Calculated properties

formula & symmetry & theory & remark & formation energy [eV per atom] \\
\hline
calcium manganese fluoride CaMnF$_{4}$ & I4/mcm, no. 140 & r2SCAN+rVV10 & doubtful: it includes the strain energy of another functional's geometry & -3.57 \\
Cs4SnPBr3 & P-6m2 & PET-MAD-S 1.6 (machine-learned potential) & - & -1.32 \\
InBP$_{2}$ & P3m1, no. 156 & PET-OMat-S (machine-learned potential) & - & 0.15 \\
SrSnSe3 & Pnma & DFT (PBE) & - & -0.93 \\
MnCu2Hf2F14 & P1 & PBE+U & - & -3.23 \\
TaNbCN & Pmm2, no. 25 & PET-OMat-S (machine-learned potential) & - & -0.75 \\
titanium platinum sulfide TiPtS$_{4}$ & P2/m, no. 10 & DFT (PBE) & doubtful: it includes the strain energy of another functional's geometry & -0.82 \\
TaMoS$_{3}$Te & P3m1, no. 156 & r2SCAN+D3(BJ)-ATM & - & -0.96 \\
ScGe$_{2}$SbTe$_{5}$ & P3m1, no. 156 & revPBE & doubtful: it includes the strain energy of another functional's geometry & -0.39 \\
nickel indium tin oxide NiIn$_{2}$SnO$_{6}$ & P-6m2, no. 187 & vdW-DF2 & doubtful: it includes the strain energy of another functional's geometry & -1.36 \\
Ti$_{3}$C$_{2}$Al MAX phase & - & r2SCAN meta-GGA & - & -0.93 \\
ordered PdGe$_{0.5}$Si$_{0.5}$ & Pm, no. 6 & DFT (PBE) & - & -0.44 \\
AlB$_{4}$P$_{5}$ & Cm, no. 8 & DFT (PBE) & - & -0.32 \\
HfSiC$_{2}$ & P-4m2, no. 115 & r2SCAN meta-GGA & doubtful: it includes the strain energy of another functional's geometry & -0.13 \\
lithium niobium selenide LiNbSe$_{3}$ & P4mm, no. 99 & r2SCAN+rVV10 & - & -0.73 \\
niobium vanadium nitride Nb$_{2}$VN$_{3}$ & Pmn2$_{1}$, no. 31 & PET-OMat-S (machine-learned potential) & - & -1.12 \\
Ge2SbGaTe5 & P3m1 & rSCAN & doubtful: it includes the strain energy of another functional's geometry & -0.08 \\
Pb2ZrTiO6 & Amm2 & DFT (PBE) & - & -2.53 \\
IrNiSi4 & P4/mmm & r2SCAN meta-GGA & - & -0.47 \\
TaWAl$_{6}$ intermetallic & C2/m, no. 12 & DFT (PBE) & doubtful: it includes the strain energy of another functional's geometry & -0.20 \\
W2GeSi3 & Amm2 & PW91 & - & -0.17 \\
PrCrC4 & Cmmm & DFT (PBE) & - & 0.33 \\
rhenium molybdenum oxide ReMoO$_{6}$ & P4mm, no. 99 & DFT (PBE) & - & -1.79 \\
AuInCl4 & C2/m & PBE+D3 & - & -0.76 \\